## Hf$_{2}$PdAu$_{3}$ (P4mm), (110) surface plane, 4.9 Å film
PBEsol results
density of states within about 0.2 eV of the Fermi energy: 0.662 states/eV per atom

## Fe$_{8}$N (I4/mmm), (101) surface plane, 16.5 Å film
r2SCAN results
density of states within about 0.2 eV of the Fermi energy: 0.491 states/eV per atom
spin polarization near the Fermi level: -48.97 %
max. atomic spin moment m$_{s}$: 3.099 μ_B